Simulation summary

Q: What does hybrid DFT (HSE06) give for a V_Si defect in the near-interface region of SiO2-on-Si0.75Ge0.25(110) with Si0.75Ge0.25 pseudomorphically strained to Si (6.5 Å into Si0.75Ge0.25 from interface 2, local environment 2 Ge + 2 Si) (remark: one site in one model; this method missed its lab check)?
A: The isotropic 29Si hyperfine parameter at the most spin-polarized atom in charge state +1 is -246.0 MHz.

Task: estimate the hybrid DFT (HSE06) result for nitrogen vacancy (V_N) in the vicinity of the Si2N2O/Si(001) interface (0.2 Å deep on the Si side of interface 1, 3 Si bonds at the site) (remark: one site in one model; this method missed its lab check).
Answer: isotropic 29Si hyperfine parameter at the most spin-polarized atom in charge state 0 -320.1 MHz

Task: estimate the hybrid DFT (HSE06) result for interstitial Si near the interface of Si4O5N2 on Si(001) (1.6 Å into the Si from interface 1, bonded to 5 Si at charge +2, bonded to 4 Si at charge -1) (remark: one site in one model; the defect moves or rebonds away from this site; this method missed its lab check).
Answer: isotropic 29Si hyperfine parameter at the most spin-polarized atom in charge state +1 -18.4 MHz